Simulation summary

## LuScFe<sub>4</sub>C<sub>4</sub> (F222, #22)
SOGGA11 results
electronic DOS in a window of about ±0.4 eV centered on the Fermi energy: 0.637 states/eV per atom

## WPt<sub>6</sub>In (P4/mmm, #123), Sn substituting for In, substitution level 1/4
OFR2 results
electronic DOS in a window of about ±0.4 eV centered on the Fermi energy: 0.677 states/eV per atom

## SrNiCuZn (R3m, #160), Mn substituting for Ni, substitution level 1/8
r²SCAN+rVV10 results
electronic DOS in a window of about ±0.4 eV centered on the Fermi energy: 0.483 states/eV per atom
spin polarization around the Fermi energy: -2.66 %
net magnetic moment of the simulation cell (spin only): 4.062 Bohr magnetons
largest single-site spin moment (m<sub>max</sub>): 3.986 Bohr magnetons

## Sr2RuRhSi2 (P-4m2)
mBEEF results
electronic DOS in a window of about ±0.4 eV centered on the Fermi energy: 0.486 states/eV per atom

## PdCuAl<sub>2</sub> (Fm-3m, #225), Au substituting for Pd, substitution level 1/8
optB88-vdW results
electronic DOS in a window of about ±0.4 eV centered on the Fermi energy: 0.207 states/eV per atom

## La<sub>2</sub>MnIr<sub>3</sub>P<sub>4</sub> (P-4m2, #115)
PBEsol results
electronic DOS in a window of about ±0.4 eV centered on the Fermi energy: 0.533 states/eV per atom

## U<sub>2</sub>Ni<sub>2</sub>In (P4/mbm, #127)
BEEF-vdW results
electronic DOS in a window of about ±0.4 eV centered on the Fermi energy: 2.212 states/eV per atom
largest single-site spin moment (m<sub>max</sub>): 1.696 Bohr magnetons

## Mn<sub>2</sub>FeCo (Pmm2, #25), Al substituting for Fe, substitution level 1/8
PBEsol results
electronic DOS in a window of about ±0.4 eV centered on the Fermi energy: 1.194 states/eV per atom

## Nb<sub>8</sub>AsP<sub>7</sub> (Amm2, #38), Se substituting for P (site 4 of 5), substitution level 1/14
r2SCAN results
electronic DOS in a window of about ±0.4 eV centered on the Fermi energy: 0.274 states/eV per atom

## VSn<sub>2</sub>PtSe<sub>8</sub> (P2/m, #10), N substituting for Se (next to 1 Pt and 2 Sn), substitution level 1/16
r²SCAN+D3(BJ) results
electronic DOS in a window of about ±0.4 eV centered on the Fermi energy: 0.352 states/eV per atom
spin polarization around the Fermi energy: 45.53 %
net magnetic moment of the simulation cell (spin only): 1.477 Bohr magnetons
largest single-site spin moment (m<sub>max</sub>): 1.637 Bohr magnetons

## Ti<sub>2</sub>RuNiGe<sub>2</sub> (Pmn2<sub>1</sub>, #31), In substituting for Ge (next to 1 Ni, 3 Ru and 5 Ti), substitution level 1/8
HSE06 results
electronic DOS in a window of about ±0.4 eV centered on the Fermi energy: 0.467 states/eV per atom

## Nb2Rh2AsP (P21/m)
LDA results
electronic DOS in a window of about ±0.4 eV centered on the Fermi energy: 0.614 states/eV per atom